According to r2SCAN meta-GGA, Sc3PtC [Pm-3m] has a Vzz(C) of -0.01 ×10²¹ V/m².

According to r2SCAN meta-GGA, Sr3PtAg [P2_1/c] has a Vzz(Pt) of -15.5 ×10²¹ V/m² and a Pt quadrupolar asymmetry parameter ηQ of 0.52.

At the r2SCAN meta-GGA level, Ba3Mg4Au4 [I-43m] shows a Vzz(Au) of -18.3 ×10²¹ V/m², an Au quadrupolar asymmetry parameter ηQ of 0.00, an Au quadrupolar coupling magnitude of 241 MHz and a highest-frequency Au NQR line of 121 MHz.

According to r2SCAN meta-GGA, ScRhIrSi2 [I-4m2] has a Vzz(Rh) of 0.24 ×10²¹ V/m².